{"compound": "C8H6O5Zn", "space_group": "C2/c", "method": "hybrid DFT (HSE06)", "optical permittivity ε_opt": 2.81, "index of refraction": 1.68, "linear birefringence": 0.311, "normal-incidence reflectance below the band gap": 0.064, "electronic polarizability α_e [Å³ per formula unit]": 17.8}
{"compound": "Ba3GeO5", "space_group": "I4/mcm", "method": "DFT (r2SCAN)", "remark": "has imaginary modes", "optical permittivity ε_opt": 3.68, "index of refraction": 1.92, "linear birefringence": 0.001, "normal-incidence reflectance below the band gap": 0.099, "electronic polarizability α_e [Å³ per formula unit]": 17.5, "max. polar LO freq. [cm-1]": 774, "experimental value": "Ba3GeO5 (tetragonal): refractive index = 1.91 (at 589 nm, greatest principal value)"}
{"compound": "Nb9O21(PO4)", "space_group": "I-4", "method": "hybrid DFT (HSE06)", "optical permittivity ε_opt": 4.59, "index of refraction": 2.14, "linear birefringence": 0.012, "normal-incidence reflectance below the band gap": 0.132, "electronic polarizability α_e [Å³ per formula unit]": 61.1}
{"compound": "SrZnTi2O6", "space_group": "C2/c", "method": "hybrid DFT (HSE06)", "optical permittivity ε_opt": 3.50, "index of refraction": 1.87, "linear birefringence": 0.049, "normal-incidence reflectance below the band gap": 0.092, "electronic polarizability α_e [Å³ per formula unit]": 15.7}
{"compound": "RhAsS", "space_group": "P213", "method": "hybrid DFT (HSE06)", "optical permittivity ε_opt": 14.9, "index of refraction": 3.85, "linear birefringence": 0.000, "normal-incidence reflectance below the band gap": 0.346, "electronic polarizability α_e [Å³ per formula unit]": 9.61}
{"compound": "SrAl2C2 (strontium aluminum carbide)", "space_group": "P-3m1", "method": "DFT (r2SCAN)", "optical permittivity ε_opt": 8.66, "ε_0 − ε_∞": 10.7, "index of refraction": 2.94, "linear birefringence": 0.183, "normal-incidence reflectance below the band gap": 0.243, "electronic polarizability α_e [Å³ per formula unit]": 12.1}
{"compound": "InGaF6", "space_group": "R-3", "method": "DFT (r2SCAN)", "optical permittivity ε_opt": 2.24, "ε_0 − ε_∞": 3.74, "index of refraction": 1.50, "linear birefringence": 0.012, "normal-incidence reflectance below the band gap": 0.040, "electronic polarizability α_e [Å³ per formula unit]": 7.25}
{"compound": "CoMn3O8 (cobalt manganese oxide)", "space_group": "R-3m", "method": "r2SCAN+U+rVV10 and HSE06", "optical permittivity ε_opt": 6.89, "ε_0 − ε_∞": 6.67, "index of refraction": 2.62, "linear birefringence": 1.212, "normal-incidence reflectance below the band gap": 0.201, "electronic polarizability α_e [Å³ per formula unit]": 19.6}